First-principles data

Crystal  System  Functional  Remark  Al 2p3/2 core ionization energy (relative to the vacuum level of the surface with no adsorbate, calibrated using one experimental peak) [eV]
amorphous Al2O3 with 7.2 F per nm²  surface Al atom (bonded to F and 4 O, and to F of the adsorbate; 3.3 Å below the adsorbate-free surface's top heavy atom) beside intact adsorbed BF3, coverage 0.90 per nm²  PBEsol ΔSCF on r²SCAN+rVV10 geometries  its lab check passed, but had no case like this; one small patch, and a learned potential made the glass; the surface is metastable, as it has a lower form; its calibration, in a metal, may not carry over; a bond of the surface opens  81.24